Calculations on cubic ceria(110) on cubic zinc selenide (110) with r2SCAN+rVV10 yield an ideal work of separation (W_sep) of 1.18 J/m², a shortest nearest-neighbor distance across the interface of 1.95 Å and an interface dipole Δ of -2.14 eV.
With r2SCAN with HSE06 band edges, we obtain for the MoPd/amorphous hafnium oxide interface (remark: a learned potential made the glass; doubtful) a Schottky barrier height for holes of 3.553 eV.